First-principles data

r2SCAN+DMFT at 600 K with no U on the anions, paramagnetic, from the conductivity under 0.5 eV run on monoclinic MoN₆Ti₅ [C2/m] finished: plasma energy from the DMFT conductivity integrated up to 0.5 eV = 5.18 eV
r2SCAN meta-GGA run on MoFe2B4 [Immm] finished: net spin moment = 0.0 Bohr magnetons per atom
r2SCAN meta-GGA run on hexagonal CaCu₂Ga₃ [P6/mmm] finished: bulk modulus B0 = 87 GPa
r2SCAN meta-GGA run on tetragonal CrNi₆Sn [P4/mmm] finished: formation energy per atom = 0.0 eV per atom
HISS run on Mg2CdTe3 [Cc] finished: theoretical Eg (HISS) = 3.01 eV, theoretical HISS minimum direct gap minus fundamental gap = 0.00 eV
r2SCAN+rVV10 run on cubic In₃S₄ [P4̄3m] finished: formation energy per atom = -0.6 eV per atom
isotropic Eliashberg theory in r2SCAN run on tetragonal Ag₅Ti₂ [I4/mmm] finished: superconducting critical temperature Tc from the isotropic Eliashberg equations = 0.0 K
HSE06 hybrid DFT run on olivine-type CaGeMgO₄ finished: theoretical energy band gap = 5.6 eV
linear response in r2SCAN run on Ti3SiN2 [P63/mmc] finished: λep = 0.52
r2SCAN+rVV10 run on Mg3TeSe2 [Cmc21] finished: formation energy per atom = -1.3 eV per atom
AMSET without the carriers' screening of phonons (r2SCAN's bands fitted to HSE06's, with spin-orbit coupling) run on Ga2AlN3 [Cmc21], temperature: 600, bands: hse06, carriers: holes, doping: 19 finished: AMSET hole drift mobility at T = 600 K = 9 cm²/Vs, second-best-axis μp at 600 K computed with AMSET = 7 cm²/Vs, fraction of hole scattering due to polar phonons in the pure crystal at 600 K = 88 %, polar optical phonon scattering rate of holes in the pure crystal at 600 K = 107.0 per ps, hole drift mobility μ computed using AMSET at a carrier density of 10¹⁹ cm⁻³ and 600 K = 6 cm²/Vs, AMSET electrical conductivity at 600 K for a hole concentration of 10¹⁹ cm⁻³ = 10 S/cm
r2SCAN meta-GGA run on tetragonal MnSnTe₄Tl₂ [I4̄2m] finished: pressure derivative of the highest zone-centre vibrational frequency = 3.62 cm⁻¹ per GPa, Gruneisen parameter of the highest-frequency Gamma-point phonon = 0.41, pressure derivative of the highest Raman-active phonon frequency = 3.62 cm⁻¹ per GPa, γ_min for Γ-point modes with ω > 50 cm⁻¹ = -0.02, bulk modulus under hydrostatic pressure = 23 GPa, highest Γ-point phonon frequency without LO–TO splitting = 200 1/cm